Calculated properties

## MnCo2Al [Fm-3m], +2.4% biaxial strain in the (111) plane, other dimensions held
DFT (PBEsol) results
wavenumber of the lowest-lying optical phonon at the Brillouin zone centre (negative if imaginary): 218.4 cm⁻¹

## MnRh [No. 221], +2.4% equibiaxial strain in (110)
HSEsol results
wavenumber of the lowest-lying optical phonon at the Brillouin zone centre (negative if imaginary): 206.5 cm⁻¹

## V2GaC [No. 160]
DFT (PBEsol) results
wavenumber of the lowest-lying optical phonon at the Brillouin zone centre (negative if imaginary): 125.0 cm⁻¹

## InGeSb [No. 8]
HSE06 hybrid DFT results
wavenumber of the lowest-lying optical phonon at the Brillouin zone centre (negative if imaginary): 34.89 cm⁻¹